Calculated properties

wurtzite GaN, Liᵢ-Mn_Ga associate, charge +1, spin 2, about C1 symmetry, nucleus: Ga with 4 N at 1.93 to 1.99 Å, 3.06 Å from the atom with the most spin by DD-PBE0 on HSE06 geometries -> e²qQ/h for ⁶⁹Ga 13.5 MHz, spin-up minus spin-down electron count in the atom's Voronoi cell 0.007 electrons
β-Ga₂O₃, Sn_Ga-Li_Ga associate, charge 0, spin 1/2, on the Ga site with 6 O at a mean 2.00 Å and the Ga site with 6 O at a mean 2.00 Å, about C1 symmetry, nucleus: Ga with 4 O at 1.80 to 1.88 Å, 3.31 Å from the atom with the most spin by DD-PBE0 on HSE06 geometries -> e²qQ/h for ⁶⁹Ga 19.9 MHz, spin-up minus spin-down electron count in the atom's Voronoi cell -0.002 electrons